Simulation summary

OsU3Rb2O12 (C2/m, #12) by DFT (r2SCAN) -> ΔEf -2.7 eV atom⁻¹
InGeNbO6 (P4_2nm, #102) by DFT (r2SCAN) -> ΔEf -2.2 eV atom⁻¹
K4PaU3Se8 (R-3m) by r2SCAN+rVV10 -> ΔEf -1.6 eV atom⁻¹
PuCsCl4 (P2_1/c, #14) by r2SCAN+rVV10 -> ΔEf -2.4 eV atom⁻¹
Au5K5Rb2O2 (Immm, #71) by DFT (r2SCAN) -> ΔEf -0.7 eV atom⁻¹
CeNiRu2B2 (Cmmm) by DFT (r2SCAN) -> ΔEf -0.6 eV atom⁻¹
Ru2IrO6 (P321) by DFT (r2SCAN) -> ΔEf -1.0 eV atom⁻¹
Pt6RuMn (C2/m, #12) by DFT (r2SCAN) -> ΔEf -0.2 eV atom⁻¹
Ga4Y (P2_1/m, #11) by DFT (r2SCAN) -> ΔEf -0.5 eV atom⁻¹
NiCdF5 (C2/c, #15) by r2SCAN+U -> ΔEf -2.1 eV atom⁻¹
Mn3OF5 (P1, #1) by r2SCAN+U -> ΔEf -2.7 eV atom⁻¹
Sn3Ni2Ca3 (C2/m, #12) by DFT (r2SCAN) -> ΔEf -0.5 eV atom⁻¹
IrTiCa2O6 (P2_1/c, #14) by DFT (r2SCAN) -> ΔEf -2.7 eV atom⁻¹
TlMnZrTe3 (Cmcm) by r2SCAN+rVV10 -> ΔEf -0.7 eV atom⁻¹
IrHfK2O6 (Fm-3m, #225) by DFT (r2SCAN) -> ΔEf -2.1 eV atom⁻¹
CaN2H14B2 (Pbcn, #60) by r2SCAN+rVV10 -> ΔEf -0.4 eV atom⁻¹
Mg4PuN5 (I4/m) by DFT (r2SCAN) -> ΔEf -1.0 eV atom⁻¹
Sn2Sc2Y2N (I4/mmm, #139) by DFT (r2SCAN) -> ΔEf -1.3 eV atom⁻¹
VTl2Se2F (P2_1/m, #11) by DFT (r2SCAN) -> ΔEf -1.1 eV atom⁻¹
SrY5Mg6 (Immm) by DFT (r2SCAN) -> ΔEf -0.1 eV atom⁻¹
SnGaPd6Sr2 (C2/m, #12) by DFT (r2SCAN) -> ΔEf -0.6 eV atom⁻¹
Cu2EuKF8 (I422, #97) by r2SCAN+U -> ΔEf -2.8 eV atom⁻¹
CdRbBrCl2 (P4/mmm, #123) by r2SCAN+rVV10 -> ΔEf -1.7 eV atom⁻¹
Cu3Mo2O10H2 (P2_1/c, #14) by DFT (r2SCAN) -> ΔEf -1.4 eV atom⁻¹
InAuPtSr (R3m, #160) by DFT (r2SCAN) -> ΔEf -0.7 eV atom⁻¹
La2O2Te (P63/mmc) by DFT (r2SCAN) -> ΔEf -3.2 eV atom⁻¹
MgAl5 (P-6m2) by DFT (r2SCAN) -> ΔEf 0.1 eV atom⁻¹
Ni2Hf6S (C2/m, #12) by DFT (r2SCAN) -> ΔEf -0.6 eV atom⁻¹
InFe4Ti5 (P4/mmm, #123) by DFT (r2SCAN) -> ΔEf -0.2 eV atom⁻¹
CuAs10 (P-1, #2) by r2SCAN+rVV10 -> ΔEf 0.0 eV atom⁻¹
Co2Ni2Te5 (P-1, #2) by DFT (r2SCAN) -> ΔEf -0.1 eV atom⁻¹
CaPtZn2 (Pnma) by DFT (r2SCAN) -> ΔEf -0.7 eV atom⁻¹